clean (111) facet of Cu, reaction [CH3S]* + HfCl4 → Cl* + [CH3S]HfCl3 at a full inhibitor layer of methanethiol (bound by MeSH → CH3S* + ½ H2; 6.1 per nm²), less one molecule per cell,, 1.48 nm² surface unit cell
functional: r2SCAN+rVV10
remark: not checked against measurements
net reaction energy with reactants and products at infinite separation: 0.61 eV

H-terminated Si(100)-(2×1), one H per dimer atom, etch step F2(g) → F (on a further Si and a further Si) + F (on the site's own Si), with the surface's Si-Si parted (the first reaction of F2 near the Si-Ge dimer bond of (*Ge)2(*GeH)SiH; Ge in place of three of the site's Si neighbours), surface unit cell of 1.18 nm²
functional: ωB97M-V//r2SCAN+rVV10
remark: not checked against measurements
reaction energy relative to the separated reactants: -6.23 eV

SiH3OC(CH3)(CHC(CH3)(O))* → SiH2OC(CH3)(CHC(CH3)(O))* + H* on Ir(211)
functional: r2SCAN+rVV10//rev-vdW-DF2
remark: not checked against measurements; a lower, chelated state may have been missed; a pose with a barely broken bond is lower
ΔEr (each adsorbed species calculated separately): -1.83 eV

amorphous InGaZnO4 with 6.9 OH/nm², reaction O-H* + O-SiH2Cl* → (O)2SiH2* + HCl (later ligand exchange; following O-H* + SiH2Cl2 → O-SiH2Cl* + HCl; the grafted Si is bonded to one O of the surface), surface cell area 1.16 nm²
functional: ωB97M-V//r2SCAN+rVV10
remark: not checked against measurements; may be largely strain; one patch of a glass that a learned potential made
ΔE_rxn (separated products): 0.51 eV
ΔE_rxn (adsorbed products, before desorption): 0.11 eV
energy required to desorb the gaseous product: 0.40 eV

formation of tmm* and O* from CH2C(CH2)CH2O* on the (0001) surface of ruthenium, tmm: trimethylenemethane
functional: r2SCAN+rVV10//rev-vdW-DF2
remark: not checked against measurements
ΔEr (each adsorbed species calculated separately): -1.27 eV

AlN glass, reaction Al-N + HF → Al-F + H-N of one molecule with one Al-N bond, reaction at one typical 1.86 Å bond, where the attacked Al has 4 N ligands and the departing N binds 4 Al at 84°, 112° and 136° to that bond
functional: PBE0-D3(BJ) on r2SCAN+rVV10 geometries
remark: the same calculation in r2SCAN+rVV10 missed its lab check on reaction energies; a learned potential made the glass; other bonds change too; the search is unsure in glasses with a metal; the molecule falls apart with no barrier; the attacked bond doesn't fully break
ΔrE relative to the infinitely separated molecule and glass, negative if exoergic: 0.00 eV

amorphous Al2O3 with 7.2 OH/nm², reaction O-H* + HfCl4 → O-HfCl3* + HCl at a full inhibitor layer of aniline (bound by aniline + OH* → C6H6N* + H2O; 4.5 per nm²), less one molecule per cell,, 1.11 nm² surface unit cell
functional: HSE06-D3(BJ)//r2SCAN+rVV10
remark: not checked against measurements; one patch of a glass that a learned potential made; the slab has a lower form
net reaction energy with reactants and products at infinite separation: -0.97 eV

the reaction CH2CH(CH2)O* → CH2CHO* + CH2* on Mo(110)
functional: rev-vdW-DF2
remark: not checked against measurements
ΔEr (each adsorbed species calculated separately): -0.36 eV

reaction Zn(hfac)* → Zn* + hfac* on Rh(111), hfac: hexafluoroacetylacetonate
functional: optB88-vdW//rev-vdW-DF2
remark: this method puts whole depositions too far uphill
ΔEr (each adsorbed species calculated separately): 0.08 eV

elementary step Ir(PF3)3* → Ir(PF3)2* + PF3* on Si-terminated IrSi(011) (b < a < c setting)
functional: r2SCAN+rVV10//rev-vdW-DF2
remark: this method puts whole depositions too far uphill
ΔEr (each adsorbed species calculated separately): -0.56 eV

Si0.5Ge0.5(100)-(2×1), with one F on each dimer atom, etch step (*Si)SiF3 + *Ge-F → *Si + *Ge + SiF4(g) (SiF4 leaving, with a neighbour's F; once the site has reacted with 2 F2), at a site where one Si atom starts bonded to F at 1.56, F at 1.59, F at 1.60, Si at 2.34 Å, 1.22 nm² cell
functional: HSE06-D3(BJ)//r2SCAN+rVV10 with a ωB97M-V cluster correction
remark: r2SCAN+rVV10 missed its lab check on desorption; one random arrangement of the alloy
reaction energy including product desorption: 0.33 eV
E_des(product): 0.36 eV

reaction cyclo[CCHCHCHCH]* → CHCHCHCHC* on Ni/Si-terminated NiSi(010) (axes b < a < c)
functional: RPBE//rev-vdW-DF2
remark: not checked against measurements; the surface itself rearranges
ΔEr (each adsorbed species calculated separately): -0.17 eV

hydroxylated monoclinic ZrO2(-111), with 2.3 terminal OH, 2.3 bridging OH and 2.3 H2O per nm², reaction O-H* + HfCl4 → O-HfCl3* + HCl (first ligand exchange), 1.33 nm² cell
functional: HSE06-D3(BJ)//r2SCAN+rVV10
remark: not checked against measurements
reaction energy after byproduct desorption, relative to the separated reactants: -2.14 eV
energy of reaction with all products still adsorbed, relative to the isolated reactants: -2.51 eV
ΔE_des (gaseous product): 0.37 eV

amorphous Si3N4 with 4.3 NH2 and 4.3 NH per 100 Å² of surface, reaction N-H* + BCl3 → N-BCl2* + HCl, 1.16 nm² surface unit cell
functional: HSE06-D3(BJ)//r2SCAN+rVV10
remark: not checked against measurements; its edge-sharing tetrahedra may be unusually reactive; one patch of a glass that a learned potential made; the adsorbed by-product has given its proton to another atom; the slab has a lower form
reaction energy from the separated reactants to the adsorbed products: -1.58 eV
energy of desorption of the volatile product: 0.91 eV

clean (110) facet of W, reaction Mo(CO)6 → Mo(CO)5* + CO* at a full inhibitor layer of (dimethylamino)trimethylsilane (bound by SiMe3(NMe2) → SiC5H14N* + ½ H2; 2.0 per nm²), 1.48 nm² surface unit cell
functional: rev-vdW-DF2//r2SCAN+rVV10
remark: not checked against measurements; the inhibitors move aside, over an unknown barrier
reaction energy from the separated reactants to the adsorbed products: -3.73 eV

surface reaction NH2CH2CH2NH_ads → NH2CH2CH2N_ads + H_ads on NiAl(110), Al/Ni termination
functional: optB88-vdW//rev-vdW-DF2
remark: not checked against measurements
ΔEr (each adsorbed species calculated separately): -0.19 eV

GaF3(01-12) at its fivefold site, ligand transfer F* + SiHCl(CH3)2 → Cl* + SiHF(CH3)2, which hands Cl to a top Ga atom (originally bonded to 5 F), 2.01 nm² cell
functional: ωB97M-V//r2SCAN+rVV10
remark: not checked against measurements; the ligand ends on another atom
reaction energy ΔE = E(separated products) − E(separated reactants): -0.64 eV
E_des(product): 0.76 eV

the reaction CH2OH* → CHOH* + H* on Al-terminated RuAl(100)
functional: rev-vdW-DF2
remark: not checked against measurements
ΔEr (each adsorbed species calculated separately): 1.11 eV

elementary step WCl6* + * → WCl5* + Cl* on tetragonal WSi2(112) with Si termination
functional: r2SCAN+rVV10//rev-vdW-DF2
remark: this method puts whole depositions too far uphill
ΔEr (each adsorbed species calculated separately): -1.64 eV

dissociation step *Al(CH3)Cl2 → *AlCl2 + *CH3 on the Al-terminated (001) facet of theta-phase CuAl2
functional: RPBE//rev-vdW-DF2
remark: this method puts whole depositions too far uphill
ΔEr (each adsorbed species calculated separately): 0.14 eV

decomposition of adsorbed AlI to Al and I adatoms over aluminum-terminated Al3Ti(110)
functional: optB88-vdW//rev-vdW-DF2
remark: this method puts whole depositions too far uphill
ΔEr (each adsorbed species calculated separately): 0.15 eV

TiO2 glass, reaction Ti-O + NH3 → Ti-NH2 + H-O of one molecule with one Ti-O bond, for one representative 1.92 Å Ti–O bond, attacked Ti coordinated by 6 O, leaving O by 3 Ti, at 97° and 155° to the breaking bond
functional: r2SCAN on r2SCAN+rVV10 geometries
remark: the same calculation in r2SCAN+rVV10 missed its lab check on reaction energies; a learned potential made the glass; other bonds change too; the search is unsure in glasses with a metal; the attacked bond doesn't fully break
ΔrE relative to the infinitely separated molecule and glass, negative if exoergic: 1.48 eV

amorphous HfO2 with 6.7 OH/nm², reaction Ru(dmbd)(CO)3 → Ru(dmbd)(CO)2* + CO (Ru(dmbd)(CO)3 = tricarbonyl(2,3-dimethylbutadiene)ruthenium), 1.19 nm² surface unit cell
functional: rev-vdW-DF2//r2SCAN+rVV10
remark: not checked against measurements; one patch of a glass that a learned potential made; other bonds change too
reaction energy from the separated reactants to the adsorbed products: 0.63 eV
net reaction energy with reactants and products at infinite separation: 0.81 eV
energy of desorption of the volatile product: 0.18 eV

amorphous WO3 with 4.1 OH/nm² (model of the native oxide on W), reaction O-H* + Hf(NMe2)4 → O-Hf(NMe2)3* + HNMe2 (Hf(NMe2)4 = tetrakis(dimethylamido)hafnium) at a full inhibitor layer of bis(dimethylamino)dimethylsilane (bound by SiMe2(NMe2)2 + 2 H* → SiC4H13N* + C2H7N; 2.0 per nm²), less one molecule per cell,, 1.46 nm² surface unit cell
functional: HSE06-D3(BJ)//r2SCAN+rVV10
remark: not checked against measurements; one patch of a glass that a learned potential made
reaction energy from the separated reactants to the adsorbed products: -1.28 eV
net reaction energy with reactants and products at infinite separation: -1.80 eV